First-principles data

Crystal	Symmetry	Case	Method	Lowest optical phonon at the zone centre (negative if imaginary) [cm⁻¹]
ordered Sn0.6Ge0.2Si0.2	R3m	strained +1.8% in shear between [1-100] and [0001]	PBEsol	28.28